We ran M06-SX on tetragonal Bi4La2O8BrCl (I4/mmm) and found that its theoretical energy gap is 2.36 eV.